Formula, Symmetry, Case, Method, Remark, Result
cubic RuAl (ruthenium monoaluminide), "Pm-3m, cubic", "interstitial oxygen (O_{i}) diffusion, H2O/H2 atmosphere at 1 bar per gas, treated as a dilute solid solution with no compound precipitation", PBEsol + harmonic transition-state theory on rescaled r2SCAN geometries and vibrations, not checked against measurements, log₁₀ of the permeability Φ (atoms m⁻¹ s⁻¹) at 100 °C -22.3; log₁₀ of the permeability Φ (atoms m⁻¹ s⁻¹) at 400 °C -3.1; log₁₀ of the permeability Φ (atoms m⁻¹ s⁻¹) at 800 °C 5.9
gaseous aminotrimethylsilane (SiMe3(NH2)), -, "Si atom (bonded to N and 3 C), isolated molecule", r2SCAN on r2SCAN+rVV10 geometries, -, atoms-in-molecules (AIM) charge on Si in the ground state 2.88 e; Bader charge of Si with the core hole (hole charge included) 2.20 e
gas-phase dissociative electron attachment e⁻ + HNsBu2 → CH3CH2CHNHCH(CH3)CH2CH3⁻ + CH3, -, parent molecule: di-sec-butylamine, PBE0-D3(BJ)//ωB97X-D3(BJ), not checked against measurements, 0 K thermochemical threshold energy 3.66 eV
GaN (gallium mononitride), -, "tungsten in an interstitial position, spin magnetic moments of 1 and 0 μB in charge states +5 and +4, respectively", hybrid DFT (HSE06), an unsure charge correction; such values missed their lab check, "spectral width of the emission at T = 0 K (e⁻ capture, initial q = +5) 0.42 eV"
α-quartz silicon(IV) oxide, "P3221, trigonal", "magnesium-tin pair (Mg_{Si}–Sn_{Si}), M_tot = 1 μ_B at q = -1, M_tot = 0 μ_B at q = -2, metastable state at q = -2", hybrid DFT (HSE06), such energies were too low in their lab check, "vertical optical emission energy, conduction band to defect, charge -1 before capture 2.82 eV; optical ionization energy (vertical) for electron detrapping from charge -2 5.64 eV; photon energy of vertical emission on hole capture at charge -2, if radiative 2.18 eV; E_abs for hole photoemission to the valence band from q = -1 (vertical) 5.00 eV"
SiH2N(CH3)2(ads) → SiHN(CH3)2(ads) + H(ads) on Si-terminated PtSi(011) (axes b < a < c), -, -, optB88-vdW//rev-vdW-DF2, not checked against measurements, ΔE_r (each adsorbed species calculated separately) -0.25 eV
otherwise H-terminated Si(001)-(2×1) with rebonded SB steps, -, "reaction SiH2Cl2(g) → SiH2Cl* + Cl* (dissociative adsorption) at the two atoms of the upper terrace's last dimer (bare Si and bare Si), lateral cell area of 4.73 nm²", HSE06-D3(BJ)//r2SCAN+rVV10 with a ωB97M-V cluster correction, r2SCAN+rVV10 missed its lab check on barriers, E_a from the adsorbed state 0.09 eV; transition-state energy relative to the separated reactants -0.32 eV; backward reaction barrier 2.09 eV; overall energy barrier (largest rise from any state to a later one) 0.09 eV
Mo–O bond cleavage in MoO2(OH)-OMoO2OH (a cluster model of MoO3) by HF together with H3O⁺ in aqueous solution, -, "explicit solvation by 3 extra waters, 1 molar etchant in preassociated form, bond from metal to entering group formed first", LC-ωPBE-D3(BJ)/SMD//B3LYP-D4, "this method missed its lab check; the change with temperature is unreliable; rough, as its top isn't a saddle; B3LYP-D4 and ωB97M-V disagree, so the saddle may be misplaced; the metal has fewer neighbors than in many solids, so may react far more easily than its film; the metal may hold too few waters; ωB97M-V's barriers on metals are below measured ones; forms with a further bridge, which can be much lower, were left out", log10 of the pseudo-first-order Eyring rate constant per bond in s⁻¹ at 80 °C and 1 mol/L preassociated etchant 5.8